At the SCAN level, MgPt3Ag2 intermetallic [P-3m1, #164] (remark: doubtful: it includes the strain energy of another functional's geometry) shows a formation energy of -0.2 eV/atom. According to DFT-HSE06, scandium tin telluride (ScSnTe) [P4/nmm, #129] (under biaxial strain of -0.5% in the (001) plane) has a density of states within about 0.2 eV of the Fermi level of 0.346 states/eV per atom, an energy relative to the unstrained cell of 0.681 meV/atom and a mean in-plane stress, positive in tension of -0.863 GPa. According to DFT (LDA), zirconium ruthenium telluride (ZrRuTe) [F-43m, #216] has a bulk modulus of 164 GPa. According to PET-OMat-S (machine-learned potential), CaHfAu2 intermetallic [P4/mmm, #123] has a shear modulus (Hill average) of 26.56 GPa, a Young's modulus (Hill average) of 71.02 GPa, an elastic constant C11 of 96.21 GPa, an elastic constant C12 of 67.45 GPa, an elastic constant C13 of 52.55 GPa and an elastic constant C33 of 116.5 GPa.